DFT results

formula; symmetry; system; method; strain component in the direction normal to (0001) [%]
Ti4AlN3; P63/mmc; +2% biaxial strain in the (0001) plane; PBEsol; -1.114
HfBa4O6; R-3c, rhombohedral; under biaxial strain of +0.5% in the (0001) plane; PBE; -0.229
1T-RhTe2; P-3m1; +2.4% biaxial strain in the (0001) plane; PBEsol; -2.581
WMoSe2Te2; P3m1; +0.75% biaxial strain in the (0001) plane; PBE+D3(BJ); -0.315
ordered W0.25Mo0.75S2; P-6m2, hexagonal; under biaxial strain of +1% in the (0001) plane; PBE+D3(BJ); -0.332
Cd5S3Se2; R3m; +3% biaxial strain in the (0001) plane; PBEsol; -2.643
MoWS2Se2; P3m1, trigonal; under biaxial strain of +1.5% in the (0001) plane; PBE+D3(BJ); -0.534
β-Si3N4; P63/m; +1.2% biaxial strain in the (0001) plane; PBEsol; -0.473
ZrSiC2; P6_3mc, hexagonal; under biaxial strain of +2.4% in the (0001) plane; PBEsol; -1.335
Sb2Se2Te; R-3m, rhombohedral; under biaxial strain of +2% in the (0001) plane; PBE+D3(BJ); -2.218
Ga2AlAs3; P3m1; +0.8% biaxial strain in the (0001) plane; PBEsol; -0.404
V3Al3N8; R-3m, rhombohedral; under biaxial strain of -1.5% in the (0001) plane; PBE; 1.252
Ag3CsO2; P-3m1, trigonal; under biaxial strain of +0.8% in the (0001) plane; PBE; -0.754
LiI; P6_3mc, hexagonal; under biaxial strain of -1.2% in the (0001) plane; PBE; 1.027
CuCoSi4; R-3m, rhombohedral; under biaxial strain of +3% in the (0001) plane; PBEsol; -2.303
GaInAl2O6; R3, rhombohedral; under biaxial strain of +2% in the (0001) plane; PBE; -1.220
ordered HgS0.5Te0.5; P3m1, trigonal; under biaxial strain of +2% in the (0001) plane; r2SCAN; -1.652
Zr2Hf2N3; R3m, rhombohedral; under biaxial strain of +0.8% in the (0001) plane; PBE; -0.512
Zn5C2Te; P-62m, hexagonal; under biaxial strain of -2% in the (0001) plane; PBE; 0.524
Cd2BaCSe; P3m1, trigonal; under biaxial strain of +1% in the (0001) plane; PBE; -0.688
MgZn2O3; P3m1; +0.75% biaxial strain in the (0001) plane; r2SCAN; -0.835
Ti2BiLiO6; R3, rhombohedral; under biaxial strain of +2% in the (0001) plane; r2SCAN; -0.821
WNbS4; P-6m2, hexagonal; under biaxial strain of +1.5% in the (0001) plane; PBE+D3(BJ); -0.313
ScInAg2O4; P-3m1, trigonal; under biaxial strain of +1% in the (0001) plane; PBEsol; -0.528